First-principles data

r2SCAN+D3(BJ) gives Hf3VTe8 [R-3m] a heat of formation of -0.78 eV per atom.